Density, by material and method

### orthorhombic GdScO3
| source | value | notes |
|---|---|---|
| HSE06 hybrid DFT | 6.65 g/cm³ | calculated |
| DFT (PBEsol) | 6.758 g/cm³ | calculated |
| r2SCAN meta-GGA | 6.64 g/cm³ | calculated |
| experiment | 6.638 g/cm³ | perovskite, from unit-cell volume |

### Mn2P (P-62m)
| source | value | notes |
|---|---|---|
| DFT (PBE) | 6.743 g/cm³ | calculated |
| DFT (PBEsol) | 7.003 g/cm³ | calculated |
| experiment | 6.333 g/cm³ | X-ray |
| experiment | 6.32 g/cm³ | Fe2P type |
| experiment | 6.33 g/cm³ | - |

### rock-salt ThN
| source | value | notes |
|---|---|---|
| DFT (PBEsol) | 12.15 g/cm³ | calculated |
| DFT-LDA | 12.33 g/cm³ | calculated |
| DFT (PBE) | 11.8 g/cm³ | calculated |
| experiment | 11.9 g/cm³ | - |

### ScBe13 (Fm-3c)
| source | value | notes |
|---|---|---|
| r2SCAN meta-GGA | 2.13 g/cm³ | calculated |
| experiment | 2.088 g/cm³ | X-ray density |

### smithite (AgAsS2)
| source | value | notes |
|---|---|---|
| r2SCAN+rVV10 | 4.92 g/cm³ | calculated |
| r2SCAN meta-GGA | 4.78 g/cm³ | calculated |
| experiment | 4.88 g/cm³ | smithite |

### pyrochlore Y2Ti2O7
| source | value | notes |
|---|---|---|
| r2SCAN meta-GGA | 4.98 g/cm³ | calculated |
| HSE06 hybrid DFT | 5.02 g/cm³ | calculated |
| PBE0 | 5.02 g/cm³ | calculated |
| experiment | 5.03 g/cm³ | pyrochlore, directly measured density |

### Mg5(BO3)3F (Pnma)
| source | value | notes |
|---|---|---|
| r2SCAN meta-GGA | 3.12 g/cm³ | calculated |
| experiment | 3.1 g/cm³ | calculated from X-ray cell, X-ray diffraction |

### Li3AsO4 (Pmn21)
| source | value | notes |
|---|---|---|
| HSE06 hybrid DFT | 3.18 g/cm³ | calculated |
| DFT (PBE) | 3.058 g/cm³ | calculated |
| PBE0 | 3.19 g/cm³ | calculated |
| experiment | 3.07 g/cm³ | orthorhombic, 288 K |

### α-YSF (P4/nmm)
| source | value | notes |
|---|---|---|
| HSE06 hybrid DFT | 4.8 g/cm³ | calculated |
| DFT (PBE) | 4.72 g/cm³ | calculated |
| r2SCAN meta-GGA | 4.78 g/cm³ | calculated |
| experiment | 4.79 g/cm³ | tetragonal PbFCl type, X-ray density |

### C40 NbSi2 (P6222)
| source | value | notes |
|---|---|---|
| DFT (PBEsol) | 5.74 g/cm³ | calculated |
| DFT (PBE) | 5.601 g/cm³ | calculated |
| r2SCAN meta-GGA | 5.67 g/cm³ | calculated |
| experiment | 5.7 g/cm³ | hexagonal, 298 K |
| experiment | 5.5 g/cm³ | hexagonal |

### RaBr2 (Pnma)
| source | value | notes |
|---|---|---|
| r2SCAN+rVV10 | 5.95 g/cm³ | calculated |
| DFT (PBE) | 5.63 g/cm³ | calculated |
| experiment | 5.79 g/cm³ | orthorhombic, 298 K |
| experiment | 5.93 g/cm³ | BaBr2 type, orthorhombic, X-ray diffraction |
| experiment | 5.78 g/cm³ | - |

### CdTiO3 (Pnma)
| source | value | notes |
|---|---|---|
| HSE06 hybrid DFT | 6.35 g/cm³ | calculated |
| r2SCAN meta-GGA | 6.255 g/cm³ | calculated |
| DFT (PBEsol) | 6.344 g/cm³ | calculated |
| experiment | 6.5 g/cm³ | orthorhombic, 298 K |
| experiment | 6.32 g/cm³ | perovskite |
| experiment | 6.33 g/cm³ | perovskite type, X-ray cell volume |

### Sb2OS2 (C2/m)
| source | value | notes |
|---|---|---|
| HSE06+D3 | 4.915 g/cm³ | calculated |
| r2SCAN meta-GGA | 4.706 g/cm³ | calculated |
| r2SCAN+rVV10 | 4.9 g/cm³ | calculated |
| experiment | 4.68 g/cm³ | kermesite |
| experiment | 4.69 g/cm³ | kermesite, calculated from X-ray cell |

### monoclinic Cu2SiS3
| source | value | notes |
|---|---|---|
| DFT (PBE) | 3.89 g/cm³ | calculated |
| r2SCAN meta-GGA | 3.99 g/cm³ | calculated |
| DFT (PBEsol) | 4.042 g/cm³ | calculated |
| experiment | 3.63 g/cm³ | low-temperature |
| experiment | 3.924 g/cm³ | monoclinic, from X-ray cell |
| experiment | 3.9 g/cm³ | monoclinic, low-temperature modification, experimental density |

### Ag2(NH3)4SO4 (P-421c)
| source | value | notes |
|---|---|---|
| r2SCAN+rVV10 | 2.89 g/cm³ | calculated |
| experiment | 2.7695 g/cm³ | single crystal, 293 K |

### Pb2UO2(TeO3)3 (P21/c)
| source | value | notes |
|---|---|---|
| r2SCAN meta-GGA | 7.27 g/cm³ | calculated |
| experiment | 7.42 g/cm³ | monoclinic, calculated from X-ray cell |